First-principles data

When a surface Ta atom (bonded to H and 5 N; 0.5 Å below the adsorbate-free surface's top heavy atom) beside adsorbed atomic H on uncovered, distorted (100) face of TaN in its cubic phase (coverage 0.65 per nm²) is calculated with RPBE ΔSCF on r2SCAN+rVV10 geometries (remark: its lab check passed, but had no case like this; the thin slab distorts; the surface is metastable, as it has a lower form; the slab is probably too thin, so it may be 0.4 eV off; its calibration, in a metal, may not carry over), the core-level Ta 4f7/2 binding energy (from the Fermi level, calibrated to one measured line) is 23.56 eV.